We ran DFT (r2SCAN) on TaNbPd2 [P4/mmm] and found that its second-order elastic constant C11 is 257 GPa, its second-order elastic constant C12 is 226 GPa, its second-order elastic constant C13 is 154 GPa, its second-order elastic constant C33 is 338 GPa, its second-order elastic constant C44 is 118 GPa and its second-order elastic constant C66 is 136 GPa.